{"formula": "erbium bismuth tungsten oxide (ErBiW₂O₉)", "sg": "No. 62", "xc": "r²SCAN", "EFG tensor eigenvalue V_zz for Bi [×10²¹ V/m²]": -39.0, "EFG asymmetry parameter η at the Bi site": 0.45, "magnitude of C_Q(Bi) [MHz]": 398, "highest Bi NQR frequency [MHz]": 65.3}
{"formula": "BaCaSn", "sg": "P4/nmm", "xc": "r²SCAN", "mean atoms-in-molecules (AIM) charge on Ba [e]": 1.19, "mean atoms-in-molecules (AIM) charge on Ca [e]": 1.29, "mean atoms-in-molecules (AIM) charge on Sn [e]": -2.48}
{"formula": "MnRhCu2", "sg": "P4/mmm", "xc": "r²SCAN", "bare Drude plasma energy [eV]": 4.68, "lowest principal unscreened plasma frequency [eV]": 3.88, "plasmonic quality factor −ε_1/ε_2 at 633 nm": 0.08, "solar absorptivity of the opaque material [%]": 37, "daylight transmittance of a 10 nm film [%]": 16, "hyperbolic bandwidth [eV]": 0.00}
{"formula": "rubidium europium sulfide (RbEuS₂)", "sg": "No. 166", "xc": "r2SCAN+rVV10", "modulus of rigidity (G) [GPa]": 23.6, "elastic modulus [GPa]": 59.3, "Poisson's ratio ν": 0.26, "density [g cm⁻³]": 4.39, "bulk modulus [GPa]": 41.1, "universal anisotropy factor A_U": 0.70}
{"formula": "ordered CaTe₀.₅S₀.₅", "sg": "No. 194", "xc": "r2SCAN+rVV10", "EFG tensor eigenvalue V_zz for S [×10²¹ V/m²]": -1.44, "EFG asymmetry parameter η at the S site": 0.00, "magnitude of C_Q(S) [MHz]": 2.42, "highest S NQR frequency [MHz]": 1.21}
{"formula": "cerium hafnium oxide (CeHf₇O₁₆)", "sg": "No. 2", "xc": "r²SCAN", "elastic stiffness constant C44 [GPa]": 112, "elastic stiffness constant C55 [GPa]": 108, "elastic stiffness constant C66 [GPa]": 71.6, "elastic stiffness constant C14 [GPa]": -2.6, "elastic stiffness constant C15 [GPa]": -30.2, "elastic stiffness constant C16 [GPa]": 9.3}
{"formula": "C₃H₁₀ClNO₃", "sg": "No. 19", "xc": "HSE", "calculated direct band gap [eV]": 6.86, "calculated fundamental gap including spin–orbit effects [eV]": 6.82}
{"formula": "C16H14N2OS2", "sg": "C2", "xc": "r2SCAN+rVV10", "d_NN(C–H) [Å]": 1.08, "d_NN(C–N) [Å]": 1.16, "d_NN(C–O) [Å]": 1.22, "first-neighbor distance r(C–C) [Å]": 1.38, "d_NN(C–S) [Å]": 1.73}
{"formula": "aluminum selenide (AlSe)", "sg": "No. 160", "xc": "r2SCAN+rVV10", "elastic stiffness constant C11 [GPa]": 101, "elastic stiffness constant C12 [GPa]": 27.2, "elastic stiffness constant C13 [GPa]": 9.4, "elastic stiffness constant C33 [GPa]": 32.1, "elastic stiffness constant C44 [GPa]": 8.7, "elastic stiffness constant C14 [GPa]": 2.2}
{"formula": "La2RhGe2", "sg": "C2/m", "xc": "r²SCAN", "L*": 73, "a*": 3, "colour coordinate b*": 2, "colour coordinate C* (CIELAB)": 3}
{"formula": "As2 Ca6 P1 S1", "sg": "No. 14", "xc": "HSE", "calculated E_g [eV]": 0.0}
{"formula": "lanthanum ruthenium aluminum germanide (LaRuAl₄Ge₂)", "sg": "No. 123", "xc": "r²SCAN", "bare Drude plasma energy [eV]": 3.09, "lowest principal unscreened plasma frequency [eV]": 2.28, "position of the lowest plasmon resonance [eV]": 15.48, "solar absorptivity of the opaque material [%]": 43, "daylight transmittance of a 10 nm film [%]": 21, "hyperbolic bandwidth [eV]": 0.00}